- Zr6FeAl2 in P-62m, #189, point defect Al_Zr[0] (14-fold site), 27-atom host supercell: DFT-HSE06 density of states within about 0.4 eV of the Fermi energy 0.727 states/eV per atom
- FrK2AgAu2Bi2 in C2/m, #12: DFT-PBEsol VRH shear modulus G 11.09 GPa, Young's modulus E in the Hill approximation 28.17 GPa, largest normal-mode wavenumber at the simulation cell's Brillouin-zone center 169.0 1/cm, formation energy referenced to the R-3m phases of FrK2Au3Bi2 and FrK2Ag3Bi2 -5.999 meV atom⁻¹, Poisson's ratio (Voigt–Reuss–Hill average) 0.270, polycrystalline longitudinal sound velocity 2.119 km/s